gaseous AlCl2(AsH3), name: (arsine)dichloroaluminium by CCSD(T)//ωB97X-D3(BJ) (remark: not checked against measurements) => vertical ionization energy 7.43 eV, adiabatic ionization energy 6.28 eV, vertical electron affinity 1.17 eV, adiabatic electron affinity (the anion is in loosely held pieces) 2.06 eV, anion vertical detachment energy (the anion is in loosely held pieces) 2.92 eV
the gas-phase dissociation SiPhF3⁺ → SiPhF2 + F⁺ by ωB97M-V//ωB97X-D3(BJ) (remark: not checked against measurements) => dissociation energy at 0 K 15.01 eV
amorphous SiO2 with 4.1 OH per nm², RuO4 adsorbed on a full inhibitor layer of 2,2,6,6-tetramethyl-3,5-heptanedione (enol) (bound by Hthd + OH* → C11H19O2* + H2O; 1.4 per nm²), less one molecule per cell,, 1.45 nm² cell by r²SCAN+rVV10 (remark: not checked against measurements; one patch of a glass that a learned potential made; the slab has a lower form) => molecular adsorption energy (negative if bound) -0.61 eV
gaseous S(NEtMe), name: (ethylmethylamido)sulfur by ωB97M-V//ωB97X-D3(BJ) (remark: not checked against measurements) => adiabatic ionization energy 7.56 eV